Calculated properties

compound; space group; theory; result
GeCSi10; Cm; PBE; "mean distance from Ge to its 4 nearest neighbours 2.325 Å; mean distance from C to its 4 nearest neighbours 2.008 Å"
monoclinic BaZrAl4Ge4; P2/m, monoclinic; PBE; mean distance from Ge to its 4 nearest neighbours 2.587 Å
monoclinic PbSi5Ge4C2; Cm, monoclinic; r2SCAN; "mean distance from Ge to its 4 nearest neighbours 2.385 Å; mean distance from C to its 4 nearest neighbours 2.149 Å"
monoclinic ordered Ge0.4Si0.6; Cm, monoclinic; PBEsol; mean distance from Ge to its 4 nearest neighbours 2.424 Å